{"compound": "dissociative attachment process e + GeOCl₂ → O⁻ + GeCl₂ in the gas phase", "method": "ωB97M-V//ωB97X-D3(BJ)", "remark": "not checked against measurements; unsure, as CCSD(T) disagrees", "0 K thermochemical threshold energy [eV]": 1.68}
{"compound": "the reactant complex of the gas-phase abstraction TaBr5 + CH3 → TaBr4 + CH3Br", "system": "doublet", "method": "ωB97X-D3(BJ)", "entropy with respect to the infinitely separated reactants (298 K, 1 bar) [J/(mol K)]": -118.1, "bond length d_Ta–C of the additional bond between the two reacting species [Å]": 2.83, "Mayer bond index of the additional Ta–C bond joining the two reactants": 0.41, "total Hirshfeld charge of the reactant 1 fragment [e]": -0.11, "total spin population on the atoms of the first reactant": 0.24}
{"compound": "Bi₉I₂", "space_group": "P2₁/m, No. 11", "system": "structure optimized with r2SCAN, axes chosen so that c > a > b", "method": "LAK + Boltzmann transport with a constant relaxation time", "remark": "the same calculation in r2SCAN missed its lab check on Hall coefficients for a constant mean free path; without dispersion, so weakly bound layers or chains may lie too far apart; the mean Hall coefficient's sign depends on the scattering that is assumed; so anisotropic that a polycrystal's value can lie far from the mean", "low-field ordinary Hall constant at 295 K, averaged over field directions (positive if hole-like) [×10⁻¹⁰ m³/C]": -8.89}
{"compound": "Si(100)-(2×1) with two Cl atoms per dimer, one at each end", "system": "C atom (in CH2O2; bonded to H and 2 O, and to Si of the surface) of reacted HCOOH (inserted into a surface Si-Si bond), adsorbate coverage of 0.85 per nm²", "method": "HSE06 ΔSCF on r2SCAN+rVV10 geometries", "remark": "other products may be lower", "binding energy Eb of the carbon 1s level with respect to the vacuum level of the surface without adsorbates (calibrated to one measured line) [eV]": 292.60}
{"compound": "baddeleyite (O₂Zr)", "system": "vacancy-vacancy pair (VO–VO), charge -1, spin 1/2, on the O site with 4 Zr at a mean 2.21 Å and the O site with 4 Zr at a mean 2.21 Å, about Ci symmetry, nucleus: Zr with 6 O at 2.05 to 2.26 Å, 3.46 Å from the atom with the most spin, mean of 2 alike", "method": "r2SCAN on HSE06 geometries", "remark": "hardly checked against measurements for such a metal; much of the isotropic part may be the PAW potential's error; the isotropic part is numerically unsure by about 3 MHz; the orbital term is left out, and may be large; the isotropic part lacks core polarization; in a test radical the isotropic part was over 25% off the all-electron value", "isotropic hyperfine parameter a for zirconium-91 [MHz]": -0.89}
{"compound": "gaseous AlCl3(py)", "system": "name: trichloro(pyridine)aluminium", "method": "binary-encounter-Bethe (BEB) theory on Hartree-Fock orbitals with an ωB97M-V threshold", "remark": "not checked against measurements", "total electron-impact ionization cross section Q_ion(100 eV) [Å²]": 21.9, "total electron-impact ionization cross section Q_ion(200 eV) [Å²]": 17.3, "total electron-impact ionization cross section Q_ion(500 eV) [Å²]": 10.0, "total electron-impact ionization cross section Q_ion(1000 eV) [Å²]": 6.06}
{"compound": "hydrogenated amorphous silicon carbonitride (SiCN:H) with 21% H (modelled as Si46N32C26H28)", "system": "reaction Si-C + HF → Si-F + H-C of one molecule with one Si-C bond, at one 1.91 Å bond picked as typical, with the attacked Si bonded to 2 N and 2 C, and the leaving C to 1 H and 3 Si at angles of 97°, 112° and 127° to the bond, at the transition state", "method": "r2SCAN+rVV10", "remark": "the glass is a bond-switching model", "QTAIM charge of the attacked Si center [e]": 2.92, "partial charge (Bader) on the leaving C [e]": -1.92, "QTAIM charge of the molecule's F atom [e]": -0.82, "Bader charge on the transferred H atom [e]": 0.38}
{"compound": "a-SiO₂ slab with 4.1 surface OH per nm²", "system": "reaction O-H* + MoCl5 → O-MoCl4* + HCl at a full inhibitor layer of 1,3-dimethylimidazol-2-ylidene (bound by IMe + H* → C5H9N2*; 0.7 per nm²), in-plane cell area 1.45 nm²", "method": "r2SCAN+rVV10", "remark": "not checked against measurements; one patch of a glass that a learned potential made; the slab has a lower form", "apparent barrier (transition state vs. separated reactants) [eV]": -0.20, "Ea from the adsorbed state [eV]": 2.00, "transition-state energy difference between the inhibited and uninhibited surfaces (inhibited − uninhibited, each at its best site) [eV]": 0.21, "reaction energy from the separated reactants to the adsorbed products [eV]": -0.38, "overall energy change of reaction from isolated reactants to isolated products [eV]": -0.44}
{"compound": "amorphous sp²-bonded BN", "system": "one Xe atom, at one cell's lowest site, centred 2.71 Å from the nearest atom of the undisturbed glass, closest contact Xe to N 3.07 Å, at rest", "method": "r2SCAN+rVV10", "remark": "the glass is a bond-switching model", "Bader charge on Xe [e]": 0.04, "maximum host-atom displacement [Å]": 0.37, "deformation energy of the glass [eV]": 0.28}
{"compound": "gas-phase dissociation BMe2(NEtMe) → BMe2 + NEtMe", "method": "B2GP-PLYP-D3(BJ)//ωB97X-D3(BJ)", "remark": "not checked against measurements", "bond dissociation energy D_0 [eV]": 5.20}
{"compound": "O substituting for one Sc atom at a depth of 0.2 Å in Al/Sc-terminated Al₃Sc(111)", "system": "O moves off-site on relaxation", "method": "rev-vdW-DF2", "remark": "this method missed its lab check on pure metals; metastable, as a structure with a displaced host atom lies lower", "E_f(O_Sc) referenced to H₂O(g) − H₂(g) and solid Sc [eV]": 0.44, "solute segregation energy (zero at the corresponding site 4.9 Å deep, negative where this site is more stable) [eV]": -1.24}
{"compound": "COOH adsorbed on Mo(110) precovered with 8.9 Cl per nm²", "system": "1.12 nm² cell", "method": "RPBE//rev-vdW-DF2", "remark": "the same calculation in rev-vdW-DF2 missed its lab check on clean surfaces; the layer rearranges into a higher form than its reference, and a lower one may exist", "formation energy E_f with respect to gaseous H₂O, CH₄ and H₂ [eV]": 3.53, "change in adsorption energy relative to the clean surface (positive = weaker binding) [eV]": 1.99}
{"compound": "AsIn", "space_group": "F-43m, No. 216", "system": "1/2[1-10](111) slip, shuffle set, n = 2×10²⁰ cm⁻³", "method": "LDA on r2SCAN geometries", "remark": "not checked against measurements", "unstable SFE with out-of-plane relaxation only [mJ/m²]": 752}
{"compound": "the reaction NH3* → NH2* + H* on Ru(10-15)", "method": "harmonic transition-state theory on optB88-vdW//rev-vdW-DF2", "remark": "the same calculation in rev-vdW-DF2 missed its lab check on barriers", "log10 of the forward rate constant in s⁻¹ at 200 °C": 4.4, "log10 of the forward rate constant in s⁻¹ at 300 °C": 5.8, "log10 of the forward rate constant in s⁻¹ at 400 °C": 6.7, "log10 of the reverse rate constant in s⁻¹ at 300 °C, per site at unit coverages": 0.5, "log10 of the reactive sticking probability at 300 °C": 0.0}
{"compound": "the gas-phase reaction PH2(NEtMe) → PH2(NHMe) + C2H4", "method": "PBE0-D3(BJ)", "remark": "not checked against measurements", "enthalpy change of the reaction at 298 K [kJ/mol]": 90.8, "reaction entropy ΔSr (298 K, 1 bar) [J/(mol K)]": 162}
{"compound": "polar orthorhombic Hf₀.₅Zr₀.₅O₂ (space group 29) with a cation-site Ge fraction of 3.12%", "system": "unstressed, one Zr₁₆Hf₁₅GeO₆₄ SQS, uniform polarization inversion, SA-type oxygen displacement across the cation planes, Pbcm structure on the path", "method": "r2SCAN+rVV10", "remark": "this method missed its lab check; real films switch at far lower fields", "intrinsic coercive field for forward switching, from the steepest slope of the energy path [MV/cm]": 15.6, "intrinsic coercive field for backward switching, from the steepest slope of the energy path [MV/cm]": 15.8}
{"compound": "InGaZnO₄ quenched into the amorphous state at 270 K ps⁻¹", "system": "Zn atom (with a share of the trapped electrons; neighbours O at 2.00, 2.01, 2.14 and 2.15 Å; nearest metal In at 2.72 Å; 5.16 Å from the defect) at an O vacancy holding one H (charge -1; as H on metal; the missing O was bonded to 2 In and 2 Ga; nearest metals Ga at 2.1 Å, In at 2.4 Å, Ga at 2.4 Å, In at 2.8 Å and In at 3.2 Å)", "method": "r2SCAN ΔSCF", "remark": "not checked against measurements; a learned potential made the glass; it may ionize in a larger cell; metals trap two of the electrons, and in HSE06 such forms are almost never as stable as charge +1; includes a lasting rearrangement of the glass; without the cell's charged background, about 0.2 eV higher per unit of positive charge", "ΔBE(Zn 2p) relative to the Zn mean in the defect-free film [eV]": -0.31}
{"compound": "Zr–F bond scission on electron attachment to gas-phase ZrF giving Zr⁻ and neutral F", "method": "r2SCAN-D4//ωB97X-D3(BJ)", "remark": "not checked against measurements; a ground state's spin is unsure; an atom's spin-orbit lowering may be too small", "0 K thermochemical threshold energy [eV]": 5.82}
{"compound": "adsorbate-free (111) surface of CoSi₂ with Si/Co/Si as its top three atomic layers", "system": "C atom (bonded to 3 H and N; one of 3 alike) of intact adsorbed NMe3, adsorbate coverage of 0.91 per nm²", "method": "RPBE ΔSCF on r2SCAN+rVV10 geometries", "remark": "not checked against measurements", "core-level C 1s binding-energy shift (relative to C bonded to 3 H and N in gaseous NMe3, after adding the adsorbate-free surface's work function) [eV]": -0.34}
{"compound": "isolated neutral Rb–Zr atom pair", "system": "lowest electronic state found, classical scattering, repulsive part of the potential, vs. center-of-mass energy", "method": "scalar-relativistic PBE0", "remark": "not checked against measurements", "σm at 100 eV [Å²]": 5.09, "σm at 300 eV [Å²]": 3.10, "σm at 1000 eV [Å²]": 1.61, "σm at 3000 eV [Å²]": 0.838}
{"compound": "amorphous oxide with a metal composition of In:Ga:Zn = 1:3:2", "system": "O atom (bonded to 1 In, 1 Ga and 2 Zn; 2.70 Å from the defect) at interstitial H (charge -1; as H on metal; nearest metals Zn at 1.9 Å, In at 1.9 Å, Ga at 2.6 Å, In at 2.8 Å and Zn at 2.8 Å)", "method": "LAK on r2SCAN geometries", "remark": "such values missed their lab check; a learned potential made the glass; usually not the lowest form at this charge; includes a lasting rearrangement of the glass", "¹⁷O QCC (C_Q) [MHz]": 1.31}
{"compound": "bare Cu(111)", "system": "surface Cu atom (bonded to H and 9 Cu, and to Si of the adsorbate; 0.1 Å above the adsorbate-free surface's top heavy atom) beside the adsorbed product of the step SiH2Cl2 → SiH2Cl* + Cl*, coverage 1.14 per nm²", "method": "r2SCAN+rVV10", "remark": "the product may have lower forms", "d(Cu–H) [Å]": 1.74, "length of the shortest copper–copper bond [Å]": 2.48, "longest Cu–Cu bond [Å]": 2.59, "substrate–adsorbate bond distance d(Cu–Si) [Å]": 2.37}
{"compound": "wurtzite GaN", "system": "W in an interstitial position (Wᵢ), spin state with total moment 1 μB for defect charge +3 and 2 μB for defect charge +2, metastable form of the defect at charge +2", "method": "r²SCAN", "remark": "this method missed its lab check", "(3+/2+) thermodynamic transition level above the valence band edge [eV]": 1.57, "(3+/2+) thermodynamic transition level below the conduction band edge [eV]": 0.80}
{"compound": "an isolated pair of neutral K and Xe atoms", "system": "lowest electronic state found, relative to the separate atoms", "method": "scalar-relativistic ωB97M-V", "remark": "not checked against measurements", "two-body interaction energy at 0.25 Å separation [eV]": 10514.5, "two-body interaction energy at 0.3 Å separation [eV]": 6870.8, "two-body interaction energy at 0.35 Å separation [eV]": 4638.5, "two-body interaction energy at 0.4 Å separation [eV]": 3265.6, "two-body interaction energy at 0.45 Å separation [eV]": 2384.2, "two-body interaction energy at 0.5 Å separation [eV]": 1791.8}
{"compound": "the gas-phase reaction Nb(tBu)Cl4 → NbCl4 + tBu", "method": "ωB97M-V//PBE0-D3(BJ)", "remark": "not checked against measurements", "BDE_298 [kJ/mol]": 109.3, "free energy change ΔG for the reaction at 298 K, 1 bar [kJ/mol]": 50, "free energy change ΔG for the reaction at 500 K, 1 bar [kJ/mol]": 10, "free energy change ΔG for the reaction at 700 K, 1 bar [kJ/mol]": -29}
{"compound": "amorphous In-Zn oxide (In:Zn = 1:1)", "system": "O atom (bonded to 3 In and 1 Zn; 3.07 Å from the defect) at an O vacancy holding two H (charge +2; as one H on metal and a hydroxyl; the missing O was bonded to 4 In; nearest metals In at 2.0 Å, In at 2.1 Å, In at 2.4 Å, In at 2.6 Å and In at 3.5 Å)", "method": "r²SCAN", "remark": "not checked against measurements; a learned potential made the glass; without the cell's charged background, about 0.2 eV higher per unit of positive charge; with the core hole its sign may differ", "initial-state ΔBE(O 1s) vs. the O mean in the defect-free film [eV]": 0.23, "O 1s binding energy shift without final-state effects, relative to the same atom in the absence of the defect [eV]": 0.12}
{"compound": "interstitial nitrogen just below the silicon-terminated (021) surface of ZrSi₂", "system": "axes c < a < b, 1.6 N atoms/nm², most stable site 2.58 to 5.16 Å deep", "method": "rev-vdW-DF2", "remark": "this method missed its lab check on pure metals", "E_abs(N) vs. NH₃(g) − 3/2 H₂(g) (exothermic if < 0) [eV]": 1.84, "energy with respect to surface-adsorbed N [eV]": 2.16}
{"compound": "a-SiBCN (8 at.% H, Si₂₈B₂₄N₅₄C₈H₁₀ supercell)", "system": "one H2 molecule, most favorable site in one cell, center to nearest glass atom 2.31 Å before insertion, shortest contact after insertion 2.31 Å for H–H", "method": "r2SCAN+rVV10", "remark": "not checked against measurements; the glass is a bond-switching model; for the intact gas, which may also react with the glass", "solution energy E_sol (gas-phase reference, negative = bound) [eV]": -0.16, "zero-point energy correction to the solution energy [eV]": 0.07}
{"compound": "OH-terminated α-Al₂O₃(0001) with a bridging-OH coverage of 15.3 per nm²", "system": "reaction O-H* + Ta(NMe2)5 → O-Ta(NMe2)4* + HNMe2 (first ligand exchange), in-plane supercell area 1.37 nm²", "method": "ωB97M-V//r2SCAN+rVV10", "remark": "r2SCAN+rVV10 missed its lab check on barriers", "activation barrier from the adsorbed state [eV]": 1.32, "apparent activation energy (TS relative to the separated reactants) [eV]": 0.34, "ΔE‡_rev (adsorbed products) [eV]": 0.16}
{"compound": "AlRu", "space_group": "Pm-3m, No. 221", "system": "freestanding 3.13 nm thick membrane with (100) surface orientation, made, 21 atomic layers, Al-terminated on both sides, T = 300 K, transport along [011]", "method": "r²SCAN", "remark": "not checked against measurements", "conductance per unit width in the ballistic limit [G₀/nm]": 45.5, "ballistic conductance normalised to cross-sectional area [×10¹⁵ S/m²]": 1.13, "ballistic conductance per area normalized to the bulk value": 0.827, "electrical conductivity normalized to the bulk value for the same constant relaxation time": 0.827}
{"compound": "one Zn atom on free-standing monolayer 1H-WSe2 with two Se vacancies, one in each face and as close as they can be", "method": "r2SCAN+rVV10", "remark": "not checked against measurements; assumes that the spin changes freely", "through-plane migration barrier across the sheet from the landing site [eV]": 1.89}
{"compound": "gas-phase dissociative electron attachment e⁻ + Si(vinyl) → Si + C2H3⁻", "method": "PBE0-D3(BJ)//ωB97X-D3(BJ)", "remark": "not checked against measurements", "0 K thermochemical threshold energy [eV]": 2.94}